## ThTlTe2Cl in P-1, Se substituting for Cl, 1 in 6
HSE06 results
theoretical max. energy gap near EF: 1.515 eV
theoretical occupied-unoccupied gap: 0.000 eV